DFT results

Formula, Space group, Method, B_0 [GPa]
Pd2GdSi, Pnma, r2SCAN meta-GGA, 132
orthorhombic perovskite CoCaO3, Pnma, r²SCAN+U, 124
Al2Ba4NaB8O18Cl3, P4_2nm, r2SCAN meta-GGA, 62
CoHf3N, Cmcm, r2SCAN meta-GGA, 180